Simulation summary

At the r²SCAN level, HoIrRhSi2 (space group P4/nmm) (remark: 4f levels left out) shows a theoretical band gap of 0.0 eV.
At the PET-OMat, on slabs that it relaxed and DFT didn't level, Mg2Rh2U (space group I4/mmm) (face: (0 0 1)) shows a mean surface energy of the equilibrium shape, from slabs that a learned potential alone relaxed of 0.78 J/m², a share of the equilibrium shape on its main form of face, from slabs that a learned potential alone relaxed of 34 %, a flatness of the equilibrium shape, from slabs that a learned potential alone relaxed of 1.87, an elongation of the equilibrium shape, from slabs that a learned potential alone relaxed of 1, a sphericity of the equilibrium shape, from slabs that a learned potential alone relaxed of 0.87 and a share of the equilibrium shape on {001}, from slabs that a learned potential alone relaxed of 34 %.
According to PBE, NbN-gated GaN with a 12-monolayer nitride barrier (layer sequence 7×Al, 1×In, 4×Al) and In in channel monolayer 3 at strain ε = −0.3% (remark: planes in order from the GaN) has a sheet density of 14.8 10¹²/cm², a least buckling of a nitride plane of 0.58 Å, a depth of the electron gas of 5.92 Å and a subband splitting of 0.803 eV.
At the r²SCAN level, NaTaTe2 (space group P63/mmc) shows a volume of 25 Å³ per atom.
At the HSE level, Ba2O6RhTa (space group P4/mmm) shows a theoretical band gap of 0.9 eV.
At the r²SCAN level, delafossite CuTaN2 (space group R-3m) shows a shear modulus of 67 GPa and a Young's modulus of 183 GPa.
At the HSE06 with PBE spin-orbit shift and PBE potential alignment level, the MgZn3Se2Te2-on-Ga2In2PAs3 stack (Ga2In2PAs3 strain +0%, cation-first sequence) (remark: positive if it keeps its carrier in the second material) shows a valence band offset of 0.891 eV and a conduction band offset of 0.181 eV.
At the r2SCAN-D4 level, Zn-MOF-74 with Mg substituted at 1 of the six metal sites and H on the linker rings shows a binding of PH3 of 69.0 kJ/mol, a binding of CO2 of 51.7 kJ/mol, a largest sphere that fits of 11.5 Å and a largest sphere that passes of 11 Å.
According to r²SCAN, a (10-12)-oriented surface of Au2Th (space group P6/mmm) has a surface energy of 1.2 J/m².
At the RPBE level, a (31-1)-oriented surface of FeNi2Se4 (space group C2/m) shows an adsorption energy of H by RPBE of 0.24 eV.
At the HSE level, ZnAu2I4 (space group I41/a) shows a theoretical band gap of 2.7 eV.
According to HSE (33% exact exchange), GaN, doped with 10^15 cm⁻³ Mg, grown at 1100 °C with anion share 1 has an acceptor level of 0.461 eV.